{"formula": "rock salt strontium monoxide", "xc": "TASK", "excess of the minimum direct energy gap over E_g (DFT, TASK functional) [eV]": 0.08}